Simulation summary

PBEsol on r²SCAN+rVV10 geometries predicts that Pca21-HfO2 (bulk) (at zero stress) (remark: not checked against measurements) has an optical permittivity normal to (111) of 5.09. PBEsol on r²SCAN+rVV10 geometries gives Pca21-Hf0.5Zr0.5O2 (bulk) (ordered alloy, at +2% biaxial strain in its (111) plane) (remark: not checked against measurements) an optical permittivity normal to (111) of 5.33.